amorphous indium gallium oxide with an atomic In:Ga ratio of 3:1, O atom (bonded to 3 In; 2.97 Å from the defect) at interstitial H (charge -1; as H on metal; nearest metals In at 1.9 Å, In at 1.9 Å, In at 2.4 Å, In at 3.1 Å and In at 3.2 Å)
functional: r²SCAN
remark: not checked against measurements; a learned potential made the glass; usually not the lowest form at this charge; without the cell's charged background, about 0.2 eV higher per unit of positive charge; with the core hole its sign may differ
initial-state O 1s core-level binding energy shift relative to the O average in the defect-free film: -0.86 eV
initial-state O 1s core-level shift (CLS) from the same atom's binding energy in the pristine structure: -0.40 eV

α-cristobalite SiO2(101) with 4.9 single silanols per nm², reaction O-AlEt2* + O3 → O-AlEt(CH2CH2-OOOH)* (oxidant's insertion; following O-H* + AlEt3 → O-AlEt2* + C2H6; the grafted Al is bonded to one O and one OH of the surface), 1.63 nm² cell
functional: transition-state theory on rev-vdW-DF2//r2SCAN+rVV10
remark: not checked against measurements; a higher saddle may lie on the way; a lower path may exist; a spin crossing wasn't calculated; a structure isn't fully relaxed; an electron probably moves on adsorption; its electronic state is in doubt; one determinant describes ozone poorly; the surface has already gained unpaired spins
log10 of the surface reaction rate constant in s⁻¹, starting from the adsorbed state, at 100 °C: 3.6
log10 of the surface reaction rate constant in s⁻¹, starting from the adsorbed state, at 200 °C: 5.2
log10 of the surface reaction rate constant in s⁻¹, starting from the adsorbed state, at 300 °C: 6.3
log10 of the surface reaction rate constant in s⁻¹, starting from the adsorbed state, at 400 °C: 7.0

baddeleyite-type HfO2, Sr_Hf-V_O complex, charge +1, spin 1/2, on the O site with 3 Hf at a mean 2.08 Å, about C1 symmetry, nucleus: O with 2 Hf at 2.06 to 2.21 Å and 1 Sr at 2.34 Å, with the most spin
functional: DD-PBE0 on HSE06 geometries
remark: this charge is never the stable one
a_iso(¹⁷O): -53.4 MHz
anisotropic ¹⁷O hyperfine coupling constant b (A∥ = a + 2b): -106 MHz
¹⁷O quadrupole coupling constant: -12.6 MHz
net unpaired spin inside the atomic Voronoi polyhedron: 0.700 electrons

β-Si3N4(0001) surface terminated with 6.0 NH2 and 6.0 NH per nm², band of the rock of CH3 bonded to N (mixed with the rock of CH3 bonded to C; the higher in wavenumber of 2 such; 2 modes per cell) at the reacting site before the step N-Hf(NH2)(NEtMe)2* + NH3 → N-Hf(NH2)2(NEtMe)* + HNEtMe (earlier: Hf(NEtMe)4 binds at N-H and loses NEtMe as HNEtMe, then NH3 replaces the grafted group's NEtMe with NH2, releasing HNEtMe), 1.5 nm² surface cell
functional: PBEsol
remark: such values missed their lab check in r2SCAN+rVV10
harmonic vibrational frequency (intensity-weighted average): 1199 cm^-1

CH3CH2O adsorbed on Ir(111) precovered with 7.8 CO per nm², 1.03 nm² cell
functional: rev-vdW-DF2
remark: this method missed its lab check on clean surfaces
ΔEf (vs. CH4(g), H2O(g), H2(g)): 1.69 eV
shift in adsorption energy vs. the clean surface (positive if weaker): 0.21 eV

O vacancy with added H near the Al2O3/4H-SiC(0001) interface, a-Al2O3, 0.8 Å from interface 1 with the Si-terminated (0001) face of 4H-SiC
functional: r²SCAN
remark: one site in one model; not checked against measurements
energy released on binding a free H atom, with the defect in charge state +1 both before and after: 3.88 eV

tetragonal (P42/nmc) Hf0.5Zr0.5O2 with Ca on 6.25% of the cation sites and compensating vacancies on 3.12% of the O sites, clamped to the polar phase's (111) plane at +2% biaxial strain, in its own lowest orientation, one quasi-random Hf15Zr15Ca2O62 cell
functional: HSE06 on r2SCAN+rVV10 geometries
remark: not checked against measurements; the tetragonal cell is distorted, and is tetragonal only on average
highest occupied energy level vs. that of the ferroelectric Pca2_1 film, aligned on the anions: 0.04 eV
CBM position referenced to the CBM of the polar Pca21 film, using anion alignment: 0.37 eV

Ga adatom on free-standing 1L 1H-WSe2 with a V_W + 3V_Se defect complex of adjacent sites, cut from the upper face, at the energy maximum along the penetration reaction coordinate
functional: r2SCAN+rVV10
sheet deformation energy: 0.36 eV

aqueous [Ba(C6H4O2)(OH)(H2O)6]⁻, distorted capped square antiprismatic, singlet, ligand bound by 2 phenolic O; ligand, in any protonation state: catecholate
functional: ωB97M-V/SMD//B3LYP-D4 with no outer waters
IAO net charge q(Ba): 1.83 e
net IAO charge of the catecholate ligand: -1.63 e
mean IAO charge of the aqua ligands: -0.06 e
hydroxo ligand charge q(OH) from IAO population analysis: -0.81 e
q_IAO(most positive H): 0.422 e

step 1,3-cyclohexadiene* → cyclo[CH2CHCHCHCHCH]* + H* on Rh(111) bearing a precoverage of 9.9 F atoms per nm², 1.01 nm² cell, chd: 1,3-cyclohexadiene
functional: r2SCAN+rVV10//rev-vdW-DF2
remark: the same calculation in rev-vdW-DF2 missed its lab check on clean surfaces' barriers; the slab's lower magnetic state isn't used; the clean surface's value is doubtful
change in apparent activation energy relative to the clean surface, both measured from the gas phase: -0.27 eV

α-Al2O3 (R-3c), Cl on O's site next to Si on Al's site, charge +1, spin 1/2, about C1 symmetry, nucleus: Cl with 3 Al at 2.12 to 2.23 Å and 1 Si at 2.38 Å, part of the defect, 2.38 Å from the atom with the most spin
functional: r2SCAN on HSE06 geometries
remark: this charge is never the stable one
net unpaired spin inside the atomic Voronoi polyhedron: 0.105 electrons

interstitial H in amorphous In-Sn-Zn-O with an In:Sn:Zn atomic ratio of 4:1:1, mean of the values at the individual sites
functional: HISS
remark: a learned potential made the glass; not checked against measurements
lowest single-step proton hopping barrier between O atoms, charge state +1: 0.64 eV

unpassivated clean In0.5Ga0.5As(110) surface, reaction AsH3(g) → AsH2* + H* (dissociative adsorption; AsH2 goes to the Ga atom and H to the As atom) at two bonded surface atoms (bare Ga and bare As), 1.46 nm² supercell
functional: transition-state theory on HSE06-D3(BJ)//r2SCAN+rVV10
remark: r2SCAN+rVV10 missed its lab check on barriers; one random arrangement of the alloy
log10 of the gas-surface reaction rate in s⁻¹ per free site at a reactant gas pressure of 1 Torr and 400 °C: -0.4
log10 of the gas-surface reaction rate in s⁻¹ per free site at a reactant gas pressure of 1 Torr and 550 °C: 0.3
log10 of the gas-surface reaction rate in s⁻¹ per free site at a reactant gas pressure of 1 Torr and 700 °C: 0.8
log10 of the surface reaction rate constant in s⁻¹, starting from the adsorbed state, at 400 °C: 4.3
log10 of the surface reaction rate constant in s⁻¹, starting from the adsorbed state, at 550 °C: 5.8
log10 of the surface reaction rate constant in s⁻¹, starting from the adsorbed state, at 700 °C: 6.9

a 4-atom Mo cluster on bare monoclinic ZrO2(-111), lowest flat-lying form
functional: r2SCAN+rVV10
smallest Mo-Mo separation within the cluster: 2.20 angstrom
shortest bond length to surface O: 2.11 angstrom
net Bader charge of the cluster: 0.94 e
Σm_Hirshfeld over the cluster atoms (spin only): 0.0 μ_B
cluster adhesion energy referenced to the unrelaxed gas-phase cluster in its supported shape (positive means bound): 6.48 eV

cubic In2O3, N_i, spin magnetic moments of 0 and 1 μB in charge states +3 and +2, respectively
functional: r²SCAN
remark: a lower electronic state was found; one vibration describes it poorly; the carrier changes its orbital on the way; the host also self-traps holes; such barriers missed their lab check, and real ones can be far lower
hole capture barrier Eb (classical, CCD, initial charge state q = +2): 0.33 eV

pristine (10-10) surface of wurtzite ZnO, ordered monolayer of the phosphonic acid C12H11O3P (R-PO(OH)2 → RPO3H* + H*, R = biphenyl-4-yl, H* on a surface anion), grafting density 2.98 molecules/nm², 1 per simulation cell
functional: rev-vdW-DF2
remark: not checked against measurements
monolayer formation energy per molecule from the uncoated substrate and the vapor (negative values favorable): -3.78 eV
monolayer formation energy per unit area from the uncoated surface and the gas (negative if favourable): -11.3 eV/nm²

orthorhombic TiSi (Pnma), Rh_Ti, chemical-potential range limited by precipitation of the pure elements or by vacancies forming spontaneously, without other compounds as competing phases
functional: r²SCAN
remark: not checked against measurements
dissolution energy of Rh from bulk Rh (Ti-rich): 1.41 eV
dissolution energy of Rh from bulk Rh (Si-rich): -0.20 eV

zinc blende GaP (F-43m), Pd_Ga
functional: r2SCAN with HSE06 band edges
remark: less sure for a partly filled d or f shell
acceptor ionization energy (0/-): 0.78 eV
E_CBM - E(0/-): 1.48 eV
E(-/2-) - E_VBM: 1.54 eV
E_CBM - E(-/2-): 0.72 eV

AcBbA BcCaB-stacked bilayer In2S3 (α-In2Se3 structure) with the tetrahedral sides facing each other, at 1 GPa vertical pressure, sites listed from the bottom up, capitals for anions
functional: HSE06 on r2SCAN+rVV10 geometries
remark: not checked against measurements; a layer's own planes slip at some shifts, so it may keep its form only by symmetry
electrostatic potential offset Δφ of the upper layer relative to the lower (averaged over atomic positions): 27.3 mV

amorphous indium zinc oxide with an atomic In:Zn ratio of 2:1, O atom (bonded to 3 In; 3.13 Å from the defect) at interstitial H (charge +1; as a hydroxyl; nearest metals Zn at 2.3 Å, In at 2.6 Å, In at 2.7 Å, In at 2.8 Å and In at 3.0 Å)
functional: LAK on r2SCAN geometries
remark: such values missed their lab check; a learned potential made the glass
C_Q (e²qQ/h) of ¹⁷O: 4.45 MHz

CH3-terminated Si(111) (one CH3 per surface Si atom), surface C atom (bonded to 3 H, and to F of the adsorbate; 2.5 Å above the adsorbate-free surface's top heavy atom) beside reacted ClF3 (split into ClF (with no bond to the surface), CH3F (with CH3 from the slab, with no bond to the surface) and F (on Si)), areal coverage of 0.87 per square nanometer
functional: r2SCAN ΔSCF on r2SCAN+rVV10 geometries
remark: other products may be lower
C 1s binding energy (referenced to the vacuum level of the adsorbate-free surface, calibrated to one measured line): 291.94 eV

the reaction ScI3* → ScI2* + I* on Al/Sc-terminated Al3Sc(111) precovered with 10.3 H per nm², 1.16 nm² cell
functional: optB88-vdW//rev-vdW-DF2
remark: the same calculation in rev-vdW-DF2 missed its lab check on clean surfaces' barriers; the barrier may be too high, as the path starts above the reactants' lowest state; the saddle has no imaginary mode on a rigid slab
activation energy from the adsorbed reactant: 0.81 eV
transition-state energy relative to the gas-phase reactant: -2.16 eV
change in apparent activation energy relative to the clean surface, both measured from the gas phase: 0.78 eV

amorphous In-Zn oxide (In:Zn = 1:1), In atom (neighbours O at 2.12, 2.13, 2.18, 2.25, 2.35 and 2.46 Å; nearest metal Zn at 3.00 Å; 5.98 Å from the defect) at an O vacancy holding one H (charge 0; as H on metal; the missing O was bonded to 2 In and 1 Zn; nearest metals Zn at 1.9 Å, In at 2.1 Å, In at 2.9 Å, In at 3.2 Å and In at 3.4 Å)
functional: r²SCAN
remark: a learned potential made the glass; it may ionize in a larger cell; this form is never the stable one in HSE06
s-channel spin population in the atom's projector augmented-wave sphere: 0.003 electrons
p spin population ρp inside the atom's PAW sphere: 0.000 electrons
spin-up minus spin-down d occupation in the atom's PAW sphere: 0.000 electrons

amorphous indium zinc oxide with an atomic In:Zn ratio of 5:1, pristine, quenched model 4
functional: HSE06 ΔSCF on r2SCAN geometries
remark: such values missed their lab check; a learned potential made the glass
change in the average core-level separation Eb(O 1s) − Eb(In 3d) compared with the In2O3 crystal: -0.19 eV
change in the average core-level separation Eb(O 1s) − Eb(Zn 2p) compared with the ZnO crystal: -0.48 eV